Simulation summary

(101)-oriented alpha-cristobalite SiO2 with 4.9 Q3 Si-OH surface sites per nm², band of the antisymmetric Hf-Cl stretch of Cl bonded to Hf (one mode per cell) at the reacting site before the step O-HfCl3* + H2S → O-HfCl2(SH)* + HCl (earlier: HfCl4 binds at O-H and loses Cl as HCl), simulation cell of 1.6 nm²; r2SCAN+rVV10; mean bond distance of the stretching bonds: 2.367 Å; Cartesian interatomic force constant along the bond: 12.0 eV/Å²